crystal; case; method; remark; Mo 3d5/2 binding energy (referenced to the Fermi level, calibrated to one measured line) [eV]; XPS chemical shift of Mo 3d5/2 from the substrate component [eV]
bare Mo(110); "surface Mo atom (bonded to H and 10 Mo, and to 2 C of the adsorbate; 0.1 Å above the adsorbate-free surface's top heavy atom) beside the adsorbed product of the step ZnEt2 → ZnEt* + Et*, coverage 0.89 per nm²"; PBEsol ΔSCF on r2SCAN+rVV10 geometries; "its lab check passed, but had no case like this; the product may have lower forms"; 227.85; -0.04